formula & symmetry & case & theory & result \\
\hline
SnHf$_3$N & Cmcm, No. 63 & - & PET-OMat-S (machine-learned potential) & Θ$_D$ (elastic) 277.6 K \\
SnNiGd & P6$_3$/mmc, No. 194 & - & DFT-PBEsol & magnetic moment per atom 2.35 μB/atom \\
TaNbCo & P4/mbm & 1 + 1 superlattice & PBEsol+DMFT & maximum long-time d-shell magnetic moment in the paramagnetic phase 0.088 μB; largest instantaneous d-shell magnetic moment 1.739 μB; m*/m$_{band}$ 1.121 \\
MoSi2-type Au2Al & I4/mmm & - & TM & volume 16.1 Å^3/atom \\